Computed values

| Compound | Symmetry | Functional | Result | measured |
|---|---|---|---|---|
| CuCaTeF | P4/nmm, no. 129 | HSE06 | computed bandgap energy 2.74 eV | - |
| SnNi2LaGe | P4/nmm, no. 129 | r2SCAN | N(EF) with SOC 0.62 per eV per atom | - |
| SnAlLa | I41md, no. 109 | r2SCAN | N_5d(EF) of La in states/(eV·La atom) 0.21; N_4f(EF) of La in states/(eV·La atom) 0.043; N_3p(EF) of Al in states/(eV·Al atom) 0.074; N_5s(EF) of Sn in states/(eV·Sn atom) 0.012; N_5p(EF) of Sn in states/(eV·Sn atom) 0.050 | - |
| ULa3Rb3Se8 | R-3m, no. 166 | r²SCAN+rVV10 | me* in the ab plane 13 m0 | - |
| PdNbTe2 | P21/c, no. 14 | r²SCAN+rVV10 | EFG Vzz (Pd) 5.10 ×10²¹ V/m²; ηQ(Pd) 0.42; magnitude of the Pd quadrupole coupling constant 81.4 MHz; frequency of the uppermost Pd NQR line 23.6 MHz; EFG Vzz (Nb) 4.69 ×10²¹ V/m²; ηQ(Nb) 0.61 | - |
| Ti2NiPt2CuZn2 | P-4m2 | r2SCAN | N_3d(EF) of Ti in states/(eV·Ti atom) 1.08; N_3d(EF) of Ni in states/(eV·Ni atom) 0.58; N_5d(EF) of Pt in states/(eV·Pt atom) 0.22; N_3d(EF) of Cu in states/(eV·Cu atom) 0.20; N_3d(EF) of Zn in states/(eV·Zn atom) 0.008 | - |
| Sn2Hf2Sc2C | I4/mmm, no. 139 | r2SCAN | local magnetic moment on Sc 0.04 μB; local magnetic moment on Hf 0.04 μB | - |
| AlTa3 | Pm-3n, no. 223 | r2SCAN | N_5d(EF) of Ta in states/(eV·Ta atom) 1.44; N_3p(EF) of Al in states/(eV·Al atom) 0.45 | - |
| VMgBiO5 | P21/c, no. 14 | r2SCAN | 44 component of the elastic stiffness tensor in Voigt notation 47.1 GPa; 55 component of the elastic stiffness tensor in Voigt notation 61.0 GPa; 66 component of the elastic stiffness tensor in Voigt notation 33.1 GPa; 15 component of the elastic stiffness tensor in Voigt notation -6.0 GPa; 25 component of the elastic stiffness tensor in Voigt notation -4.9 GPa; 35 component of the elastic stiffness tensor in Voigt notation -12.4 GPa | - |
| La4MnOS6 | P63mc | r2SCAN | mh* (ab plane) 1.8 m0; mh* along c 1.5 m0 | - |
| BeK4As2 | R-3m, no. 166 | r²SCAN+rVV10 | magnitude of the As quadrupole coupling constant 26.4 MHz; frequency of the uppermost As NQR line 13.2 MHz | - |
| InNi2Sc | P63/mmc, no. 194 | r2SCAN | formation energy -0.43 eV per atom | - |
| C10H22O4 | P21/c | r²SCAN+rVV10 | mean C Bader volume 7.7 Å³; mean H Bader volume 5.7 Å³; mean O Bader volume 15.5 Å³ | - |
| In2Cu2SiS6 | Cc, no. 9 | r2SCAN | shear modulus 28.1 GPa; tensile modulus 70.5 GPa; Poisson's ratio (μ) 0.26; density 4.19 g cm⁻³; bulk modulus (K) 48.0 GPa; universal anisotropy index A^U 0.13 | In2Cu2SiS6 (monoclinic): density = 4.2342 g/cm³ (X-ray density) |
| Zr2Mo3Co | R-3m | r2SCAN | N_4d(EF) of Zr in states/(eV·Zr atom) 0.68; N_4d(EF) of Mo in states/(eV·Mo atom) 0.68; N_3d(EF) of Co in states/(eV·Co atom) 0.93 | - |
| ScPdBaSe3 | P21/m, no. 11 | r²SCAN+rVV10 | DOS at the Fermi level 0.44 per eV per atom | - |
| BaGaBi | P3m1 | r²SCAN+rVV10 shifted to the HSE06 gap | computed absorption edge offset above Eg 0.32 eV; absorption threshold for vertical transitions at α = 10 μm⁻¹ 0.74 eV; direct optical absorption coefficient α at λ = 589 nm 54 per μm; limiting efficiency of a 0.5-micrometre-thick solar cell based on the direct absorption spectrum 8.8 % | - |
| Ga2In3 | P4/mbm, no. 127 | r2SCAN | optical reflectivity R at 450 nm 88 %; optical reflectivity R at 550 nm 89 %; optical reflectivity R at 633 nm 88 %; optical reflectivity R at 650 nm 88 % | - |
| Ca2LiIO6 | R-3, no. 148 | HSE06 | computed minimum direct band gap 5.20 eV; computed Eg^SOC 5.03 eV; computed Eg^dir (with SOC) 5.21 eV | - |
| WMo3Cr4 | Pmmm | r2SCAN | absorption cross section per particle volume (C_abs/V) for a small sphere immersed in water, 400 to 700 nm 8.0 μm²/μm³; absorption cross section per particle volume (C_abs/V) for a small sphere immersed in water, 700 to 1350 nm 3.2 μm²/μm³ | - |
| AlZn3Ca | I4mm, no. 107 | r2SCAN | mean Ca Bader volume 14.6 Å³; mean Zn Bader volume 21.2 Å³; mean Al Bader volume 16.9 Å³ | - |
| La3GaSe6 | Cmc21 | r²SCAN + SOC | r²SCAN energy gap with spin-orbit interaction 2.07 eV | - |
| Pd4LaSrSi4 | P4/mmm, no. 123 | r2SCAN | bulk modulus B 114 GPa | - |
| CrPO5H | P-1, no. 2 | r²SCAN+U | current spin polarization 100 % | - |
| CuRb2Cl7 | I4/mmm, no. 139 | r²SCAN+rVV10 shifted to the HSE06 gap | static refractive index n(0) 2.34; high-frequency relative permittivity 5.50; n(589 nm) 2.84; long-wavelength refractive-index anisotropy 0.103; refractive-index anisotropy at 589 nm 0.683; absorption threshold for vertical transitions at α = 1 μm⁻¹ 1.73 eV | - |
| NiYP2 | P4/nmm, no. 129 | r2SCAN | average interband ε₂ between 800 and 2500 nm 46 | - |
| C8H5N4NaO4 | P-1, no. 2 | HSE06 | computed minimum direct band gap 2.45 eV; computed Eg^SOC 2.43 eV | - |
| CdLi2GeS4 | Pmn21, no. 31 | r2SCAN | average Bader charge of Li 0.89 e; average Bader charge of Cd 0.95 e; average Bader charge of Ge 1.48 e; average Bader charge of S -1.05 e | - |
| C13H10Br2N2 | C2/c, no. 15 | r²SCAN+rVV10 | V/N 11.0 Å^3/atom | - |
| Ti2SbP | P63/mmc, no. 194 | r2SCAN | magnitude of the Sb quadrupole coupling constant 121 MHz; frequency of the uppermost Sb NQR line 36.2 MHz; EFG Vzz (P) 0.72 ×10²¹ V/m²; ηQ(P) 0.00 | - |
| SnAu2Pd8 | C2/m, no. 12 | r2SCAN | 11 component of the elastic stiffness tensor in Voigt notation 255 GPa; 12 component of the elastic stiffness tensor in Voigt notation 150 GPa; 13 component of the elastic stiffness tensor in Voigt notation 117 GPa; 22 component of the elastic stiffness tensor in Voigt notation 207 GPa; 23 component of the elastic stiffness tensor in Voigt notation 156 GPa; 33 component of the elastic stiffness tensor in Voigt notation 251 GPa | - |
| Mg3V4P6O24 | P-1, no. 2 | HSE06 | largest absolute integrated magnetization in any V atomic sphere 1.51 μB | - |